First-principles data

DFT-PBEsol run on IrZn8 (space group I4/mmm), (100) surface, 16.3 Å film finished: γ_surf = 1.1 J m⁻²
N12 run on tetragonal CaPt3Si (space group I4mm), (100) slab, 6.0 Å film (remark: doubtful: it includes the strain energy of another functional's geometry) finished: γ_surf = 1.4 J m⁻²
PET-OMat-S (machine-learned potential) run on orthorhombic Sc2IrCoGa4 (space group Amm2), (010) slab, 4.1 Å film finished: γ_surf = 1.4 J m⁻²
DFT-HSE06 run on hexagonal LiBaBi (space group P63/mmc), (11-20) slab, 12.4 Å film finished: γ_surf = 0.6 J m⁻²
DFT (LDA) run on MgC2 (space group P42/mnm), (110) surface, 8.3 Å film (remark: doubtful: it includes the strain energy of another functional's geometry) finished: γ_surf = 0.9 J m⁻²
DFT-HSE06 run on hexagonal Y2CuAl3 (space group P63/mmc), (10-10) slab, 9.5 Å film (remark: doubtful: it includes the strain energy of another functional's geometry) finished: γ_surf = 1.3 J m⁻²
PET-OMat-S (machine-learned potential) run on ScFe4Si2 (space group P42/mnm), (001) surface, 3.7 Å film finished: γ_surf = 2.2 J m⁻²
DFT-PBEsol run on monoclinic Hf2NbVN4 (space group Cm), (010) slab, 4.7 Å film finished: γ_surf = 2.8 J m⁻²
DFT (LDA) run on trigonal InGaAlAs3 (space group P3m1), (11-20) slab, 10.3 Å film (remark: doubtful: it includes the strain energy of another functional's geometry) finished: γ_surf = 0.7 J m⁻²
DFT-r2SCAN run on CaInAs (space group P4/nmm), (110) surface, 11.7 Å film finished: γ_surf = 0.4 J m⁻²
PET-OMAD-S (machine-learned potential) run on hexagonal PtAg5 (space group P-62m), (10-10) slab, 17.0 Å film finished: γ_surf = 1.2 J m⁻²
DFT (LDA) run on CoPt3Ni3 (space group Imm2), (010) surface, 9.0 Å film (remark: doubtful: it includes the strain energy of another functional's geometry) finished: γ_surf = 2.9 J m⁻²
PET-OMat-S (machine-learned potential) run on orthorhombic Pt5Cu (space group Cmmm), (010) slab, 5.8 Å film finished: γ_surf = 1.8 J m⁻²
GAM run on tetragonal WRh8 (space group I4/mmm), (100) slab, 8.1 Å film (remark: doubtful: it includes the strain energy of another functional's geometry) finished: γ_surf = 2.4 J m⁻²
DFT-PBEsol run on tetragonal WPd8 (space group I4/mmm), (110) slab, 11.6 Å film finished: γ_surf = 1.8 J m⁻²
r2SCAN+SOC run on monoclinic Zr2VN2 (space group C2/m), (110) slab, 4.1 Å film (remark: doubtful: it includes the strain energy of another functional's geometry) finished: γ_surf = 2.5 J m⁻²